{"formula": "TaN (tantalum nitride)", "sg": "#189", "case": "Cl in an interstitial position (Cl_i), Cl_N plus the kicked-out N atom, p_Cl2 = 1 bar, competing compounds not considered", "xc": "RPBE on rescaled r2SCAN geometries", "remark": "not checked against measurements; the small cell strains the interstitial, raising its energy", "log10 of the solubility in Cl atoms per host atom (100 °C)": -97.6, "log10 of the solubility in Cl atoms per host atom (400 °C)": -56.2, "log10 of the solubility in Cl atoms per host atom (800 °C)": -37.0}
{"formula": "vitreous Si2N2O", "case": "reaction Si-N + H2O → Si-OH + H-N of one molecule with one Si-N bond, single representative site, d(Si–N) = 1.75 Å, attacked Si coordination: 1 O + 3 N, leaving N coordination: 3 Si, ∠Si–N–Si = 87° and 134° to the breaking bond", "xc": "rev-vdW-DF2 on r2SCAN+rVV10 geometries", "remark": "not checked against measurements; a learned potential made the glass; other bonds change too", "energy of the molecule beside the bond before it reacts (relative to the free gas and the empty glass) [eV]": 0.28}
{"formula": "reaction 4 [Al(N(CH3)2)3]2(g) + RuCl2(CO)3(g) → RuAl6(s) + 2 AlCl(g) + 12 HN(CH3)2(g) + 12 CH3NCH2(g) + 3 CO(g)", "xc": "ωB97M(2) with measured sublimation enthalpies and rev-vdW-DF2's formation energy of the solid", "remark": "the same calculation in ωB97M-V missed its lab check", "reaction enthalpy at 298 K [eV]": 28.85}
{"formula": "the reaction cyclo[C(CHC)CHCHCHCH]* → cyclo[C(CHC)CCHCHCH]* + H* on Al-terminated RuAl(100)", "xc": "rev-vdW-DF2", "remark": "not checked against measurements", "reaction energy (each species adsorbed separately) [eV]": 0.42}
{"formula": "Co (cobalt)", "sg": "#194", "case": "(0001) cleavage through a layer of interstitial C, carbon sheet concentration 4.78/nm², equivalent to 1 in every 4 primitive planar cells, neutral supercell, split at an interlayer distance of 1.98 Å", "xc": "RPBE on rescaled PBEsol geometries", "remark": "not checked against measurements", "change in the relaxed work of separation per C atom (its segregation energy from the crystal to the new surface, negative if it embrittles) [eV]": 0.05, "relative change in the relaxed work of separation (from the pure crystal's) [%]": 0.9, "relaxed work of separation (both faces together) [J/m²]": 3.83}
{"formula": "Ge", "sg": "Fd-3m", "case": "interstitial H at the extrinsic stacking fault on (111), charge +1", "xc": "r2SCAN (VASP)", "remark": "not checked against measurements", "segregation energy (on the lowest site in or beside the fault, negative if bound) [eV]": -0.095}
{"formula": "non-crystalline SiO2 with 4.1 surface OH groups per square nanometer", "case": "tricarbonyl(trimethylenemethane)ruthenium adsorbed on a full inhibitor layer of butyl(dimethylamino)dimethylsilane (bound by SiMe2(nBu)(NMe2) + H* → SiC6H15* + C2H7N; 2.1 per nm²), in-plane cell area 1.45 nm²", "xc": "optB88-vdW//r2SCAN+rVV10", "remark": "not checked against measurements; one patch of a glass that a learned potential made; the slab has a lower form", "molecular adsorption energy (negative if bound) [eV]": -0.59}
{"formula": "zinc-blende SiGe", "sg": "F-43m", "case": "Pt on Si's site, an ordered alloy, net spin 2 μB at charge 0 and 1 μB at charge -1", "xc": "r2SCAN", "remark": "the same atoms are lower as another defect; the spin is unsure", "mass-weighted displacement ΔQ between the charge states (0/-1) [amu^½ Å]": 3.10, "largest displacement of an atom between the charge states (0/-1) [Å]": 0.14}
{"formula": "a 5-atom Bi cluster on Ti(0001)", "case": "lowest flat-lying form", "xc": "PBEsol", "remark": "the program warned about an electronic state; the slab's magnetism may be an artefact", "shortest Bi-Bi distance within the cluster [Å]": 3.19, "shortest distance to a surface Ti atom [Å]": 2.69, "net Hirshfeld spin moment on the cluster [μB]": 0.0, "adhesion energy against the free cluster frozen in this shape (positive if bound) [eV]": 16.92}
{"formula": "gas-phase dissociative ionization e⁻ + Co(C2Me2)(CO)(NO) → Co(CO)(NO) + MeC≡CMe⁺ + 2 e⁻", "case": "C2Me2: 2-butyne", "xc": "r2SCAN-D4//ωB97X-D3(BJ)", "remark": "not checked against measurements", "thermochemical threshold energy at 0 K [eV]": 11.16}
{"formula": "an isolated pair of neutral Rb and Sr atoms", "case": "lowest electronic state found, spin-unrestricted", "xc": "scalar-relativistic r2SCAN", "net number of unpaired spins (0.3 Å apart)": 1, "net number of unpaired spins (0.35 Å apart)": 1, "net number of unpaired spins (0.4 Å apart)": 1, "net number of unpaired spins (0.45 Å apart)": 1, "net number of unpaired spins (0.5 Å apart)": 1, "net number of unpaired spins (0.6 Å apart)": 1}
{"formula": "gas-phase reaction IrHF4 → IrF3 + HF", "xc": "transition-state theory on ωB97M-V//PBE0-D3(BJ)", "remark": "not checked against measurements; spin-orbit coupling is treated only roughly; a ground state's spin is unsure", "log10 of the high-pressure rate constant in s⁻¹ (200 °C)": 6.3, "log10 of the high-pressure rate constant in s⁻¹ (300 °C)": 7.6, "log10 of the high-pressure rate constant in s⁻¹ (400 °C)": 8.5}
{"formula": "low-density a-InGaZnO4 model with ρ = 4.75 g·cm⁻³", "case": "O atom (bonded to 2 In, 1 Ga and 1 Zn; 3.03 Å from the defect) at an O vacancy (charge 0; the missing O was bonded to 2 In and 1 Ga; nearest metals Ga at 1.9 Å, In at 1.9 Å, In at 2.4 Å, Zn at 3.3 Å and Zn at 3.4 Å)", "xc": "HSE06 on r2SCAN geometries", "remark": "such values missed their lab check; a learned potential made the glass; the structure isn't a minimum in HSE06", "quadrupole coupling C_Q of ¹⁷O [MHz]": -2.42}
{"formula": "gas-phase oxidative-addition TS for Co(CH2CHCH2)(CO)2 + H2 → CoH2(CH2CHCH2)(CO)2", "case": "S = 0 pathway, step 1 of 2", "xc": "ωB97X-D3(BJ)", "H-H distance (bond that the reaction breaks) [Å]": 0.77, "H-H Mayer bond order (bond that the reaction breaks)": 0.93, "Co-H distance (shorter bond that the reaction forms) [Å]": 2.20, "Co-H Mayer bond order (shorter bond that the reaction forms)": 0.06, "Co-H distance (longer bond that the reaction forms) [Å]": 2.59, "Co-H Mayer bond order (longer bond that the reaction forms)": 0.05}
{"formula": "bare Cu(111)", "case": "F atom (bonded to Hf; one of 2 alike) of intact adsorbed HfF4, coverage 1.14 per nm²", "xc": "PBEsol ΔSCF on r2SCAN+rVV10 geometries", "remark": "not checked against measurements", "core-level F 1s binding-energy shift (relative to F bonded to Hf in gaseous HfF4, after adding the adsorbate-free surface's work function) [eV]": -2.98}
{"formula": "gas-phase dissociation AcOEt⁺ → CH3CHOC(O)CH3⁺ + H", "case": "parent molecule: ethyl acetate", "xc": "ωB97M-V//ωB97X-D3(BJ)", "remark": "not checked against measurements", "dissociation energy at 0 K [eV]": 0.79}
{"formula": "clean Mo(110)", "case": "reaction SiMe2(C2H4CF3)(NMe2) → SiMe2(C2H4CF3)* + NMe2* (SiMe2(C2H4CF3)(NMe2) = (dimethylamino)dimethyl(3,3,3-trifluoropropyl)silane), in-plane cell area 1.12 nm²", "xc": "optB88-vdW//r2SCAN+rVV10", "remark": "not checked against measurements", "reaction energy (from the separated reactants to the adsorbed products) [eV]": -2.24}
{"formula": "YAl3N4", "sg": "#8", "case": "Co dopant on an Al site (Co_Al), atomically ordered alloy, substitution at the 2a Wyckoff site, 4 neighbouring N atoms, average site–N distance 1.96 Å", "xc": "r2SCAN with HSE06 band edges", "remark": "a charge may not be stable; this method missed its lab check", "lowest stable charge [e]": -2}
{"formula": "reaction Ru(dmbd)* + O* → Ru* + CH3C(CH2)C(CH3)CH2O* on Ru(10-15)", "case": "dmbd: 2,3-dimethylbutadiene", "xc": "RPBE//rev-vdW-DF2", "remark": "this method puts whole depositions too far uphill", "reaction energy (each species adsorbed separately) [eV]": 0.91}
{"formula": "alpha-alumina", "sg": "#167", "case": "Ru in an interstitial position (Ru_i)", "xc": "HSE06", "remark": "this charge state isn't settled", "distance from the Ru atom to its nearest neighbour, O (charge +4) [Å]": 1.94, "distance from the Ru atom to its nearest neighbour, O (charge +3) [Å]": 1.98, "distance from the Ru atom to its nearest neighbour, O (charge +2) [Å]": 2.04, "distance from the Ru atom to its nearest neighbour, O (charge +1) [Å]": 2.07, "distance from the Ru atom to its nearest neighbour, O (charge 0) [Å]": 2.18, "distance from the Ru atom to its nearest neighbour, O (charge -2) [Å]": 2.02}
{"formula": "amorphous HfO2 with 6.7 OH per nm²", "case": "Hf(NO3)4 adsorbed, 1.19 nm² cell", "xc": "rev-vdW-DF2//r2SCAN+rVV10", "remark": "not checked against measurements; a lower, reacted state exists; one patch of a glass that a learned potential made", "molecular adsorption energy (negative if bound) [eV]": -2.03}
{"formula": "Σ37 (610)[001] symmetric tilt grain boundary in fcc Al", "xc": "PBEsol + Landauer transport", "remark": "the same calculation in r2SCAN missed its lab check", "specific resistance [fΩ m²]": 0.253, "mean electron reflection probability [%]": 28.0, "Landauer conductance per area [×10¹⁵ S/m²]": 1.105}
{"formula": "Ir", "sg": "Fm-3m", "case": "Mg on Ir's site at the 1/2⟨110⟩ 60° dislocation, Burgers vector 1/2⟨110⟩, line along ⟨110⟩, glide plane (111), one defect per 8.1 Å of line", "xc": "PBEsol", "distance from Mg to its nearest atom (at the core) [Å]": 2.64, "Löwdin charge of Mg (at the core) [e]": 1.15, "distance of its best site from the core's centre [Å]": 4.2, "excess Voronoi volume of its best site in the clean core [%]": 8.2}
{"formula": "unsupported 6-cation-layer slab model of the brookite TiO2 (001) surface", "case": "reference cell for hkl: 9.2 × 5.4 × 5.1 Å, adsorbate loading per face: 7 H2O per 50 Å²", "xc": "r2SCAN on r2SCAN+rVV10 geometries", "remark": "not checked against measurements; these methods wrongly put other TiO2 phases below rutile", "energy relative to the bulk rutile (P42/mnm) phase and free H2O at 0 K [meV per cation]": -257.9, "energy of the crystal that it was cut from relative to the bulk rutile (P42/mnm) phase [meV per cation]": -28.7}
{"formula": "the reaction AlF2* → AlF* + F* on Rh(111)", "xc": "RPBE//rev-vdW-DF2", "remark": "this method puts whole depositions too far uphill", "reaction energy (each species adsorbed separately) [eV]": 1.16}
{"formula": "Ni2Al3", "sg": "#164", "case": "interstitial O (O_i) diffusion, at the top of the highest barrier on the 3D diffusion pathway, 3 Al and 2 Ni neighboring O", "xc": "r2SCAN", "Bader charge of O [e]": -1.58, "Bader volume of O [Å³]": 10.6}
{"formula": "clean W(110) vs. methylated amorphous SiO2 as a proxy for SiOCH, with Si-CH3 and OH densities of 2.8 and 1.4 nm⁻²", "case": "initial uptake of bis(ethylcyclopentadienyl)ruthenium after the inhibitor acetic acid (100 Pa; a full layer wherever it stays), precursor pressure of 10 Pa", "xc": "transition-state theory on rev-vdW-DF2//r2SCAN+rVV10 (no better than guessing on published processes)", "remark": "this method missed its lab check on sticking probabilities; first steps on ideal surfaces, not a film's selectivity; one patch of a glass that a learned potential made; the slab may have a lower form; this approach missed its lab check on selectivity; uptake on W(110) is rough", "log10 of the uptake rate on W(110) over that on SiOCH (150 °C)": -13.6, "log10 of the uptake rate on W(110) over that on SiOCH (250 °C)": -12.2, "log10 of the uptake rate on W(110) over that on SiOCH (350 °C)": -11.1}
{"formula": "uncovered (111) face of CoSi2 with a terminal silicon–cobalt–silicon trilayer", "case": "reacted HfCl4 (split into Cl3Hf (on Co and Si) and Cl (on Co and Si)), θ = 0.91 nm⁻²", "xc": "r2SCAN on r2SCAN+rVV10 geometries", "remark": "other products may be lower", "work function with the adsorbate [eV]": 5.29}
{"formula": "SeH⁻ + SiH3⁺ ion-pair channel of gas-phase SeH(SiH3) under electron impact", "xc": "ωB97M-V//ωB97X-D3(BJ)", "remark": "not checked against measurements", "thermochemical threshold energy at 0 K [eV]": 9.11}
{"formula": "2H-MoS2", "sg": "P63/mmc", "case": "interstitial Cr", "xc": "r2SCAN+rVV10 with HSE06 band edges", "remark": "a lower state may be missing; a charge may not be stable", "zero phonon line (electron capture at charge +2) [eV]": 1.28, "relaxation energy (electron capture at charge +2) [eV]": 0.08, "emission width at 300 K (electron capture at charge +2) [eV]": 0.15}
{"formula": "gas-phase ion-pair formation e⁻ + 4-ClC6H4NH2 → C6H6N⁺ (SMILES Nc1cc[c]cc1) + Cl⁻ + e⁻", "case": "parent molecule: 4-chloroaniline", "xc": "PBE0-D3(BJ)//ωB97X-D3(BJ)", "remark": "not checked against measurements", "thermochemical threshold energy at 0 K [eV]": 8.17}
{"formula": "Ag (silver)", "sg": "#225", "case": "freestanding 0.71 nm thick membrane with (111) surface orientation, made, 3-atomic-layer-thick film", "xc": "r2SCAN", "remark": "not checked against measurements", "excess energy over the bulk crystal (0 K) [eV/atom]": 0.278, "excess energy per nominal surface area (0 K) [J/m²]": 0.91}